Simulation summary

With r²SCAN, we obtain for Ge3N4 [P63/m] (isostructural with β-Si3N4, [2-1-10] tensile strain under uniaxial stress conditions) (remark: this method missed its lab check) an ideal strength to Young's modulus ratio of 0.182. With RPBE ΔSCF on r²SCAN+rVV10 geometries, we obtain for an N atom (in C5H14NSi; bonded to 2 C and Si, and to Ti of the surface) of reacted SiMe3(NMe2) (split into C5H14NSi (on Ti) and H (on Ti)) on uncovered (0001) face of titanium (adsorbate coverage of 0.84 per nm²) (remark: not checked against measurements; other products may be lower) a core-level N 1s binding-energy shift (relative to N bonded to 2 C and Si in gaseous SiMe3(NMe2), after adding the adsorbate-free surface's work function) of 0.04 eV. With r²SCAN+rVV10, we obtain for the etch step (*O)2Si(OH)2 + H2O(g) → (*O)Si(OH)3 + *OH (H2O breaking the Si-O back bond; once the site has reacted with 1 H2O) on amorphous SiO2 with 1.4 free OH per nm² (at the Si that starts bonded to O at 1.61, O at 1.62, O at 1.63 and O at 1.63 Å, whose 1.63 Å bond breaks, 1.45 nm² cell) (remark: one patch of a glass that a learned potential made; one site of one small amorphous model; the surface is metastable, as it has a lower form) a Si-O distance at the transition state (a bond that the reaction forms) of 1.77 Å, a O-H distance at the transition state (a bond that the reaction forms) of 1.34 Å, a scissile O–H bond length in the transition structure of 1.09 Å, a scissile Si–O bond length in the transition structure of 2.12 Å and a lower bound for the imaginary wavenumber at the transition state of 544 1/cm. Calculations on an ordered monolayer of the thiol C6H5F9S (R-SH → RS* + ½ H2, R = 1H,1H,2H,2H-perfluorohexyl) on clean Ir(111) single-crystal surface (packing density 2.62 molecules/nm², 1 per supercell) with rev-vdW-DF2 (remark: this kind of calculation missed its lab check) yield a d_SAM (top uncoated-surface atom to top adsorbate atom, excl. H) of 7.7 Å. Calculations on the etch step (*C)2(*CH)CH + H2O(g) → (*C)2(*CH)C(OH) + H2(g) (H2O replacing H) on H-terminated diamond(100)-(2×1), one H per dimer atom (1.01 nm² surface cell) with r²SCAN+rVV10 (remark: charges from the smooth valence density) yield a Bader charge on the reacting C in the TS of 0.02 e and a Bader charge on the reacting O in the TS of -1.22 e. Calculations on the reaction Si-H + NH3 → Si-NH2 + H2 of one molecule with one Si-H bond in Si52N56H16 supercell representing Si-rich amorphous SiN:H with 13 at% H (attacked site SiH_1N_2Si_1, representative 1.49 Å bond, leaving H bound to 1 Si) with r²SCAN+rVV10 (remark: the glass is a bond-switching model) yield a calculated E_g (Γ point, unreacted cell without the molecule) of 2.65 eV, a calculated zone-centre energy gap of the cell before the neighbouring molecule reacts of 2.59 eV and a calculated cell bandgap at the Γ point after the reaction of 2.65 eV. With LAK on r²SCAN geometries, we obtain for an O atom (bonded to 2 In and 1 Ga at 1.83 to 2.19 Å) in a-In–Ga–Zn–O with cation ratio In:Ga:Zn = 10:1:1 (no defects, quench #7) (remark: such values missed their lab check; a learned potential made the glass) a C_Q(¹⁷O) of 4.81 MHz. Calculations on N2H4* dissociation to NH2NH* + H* on N(CH3)2/Mo(110) with 2.7 N(CH3)2 species/nm² (surface cell area 1.12 nm²) with RPBE//rev-vdW-DF2 (remark: not checked against measurements) yield a reaction energy with each species adsorbed separately of -1.33 eV.